r2SCAN+rVV10 gives CuAgS2C2O6F6 [No. 146] (remark: doubtful: it includes the strain energy of another functional's geometry) a ΔE_mix vs. R-3 AgSCO3F3 and R-3 CuSCO3F3 of 2.069 meV per atom.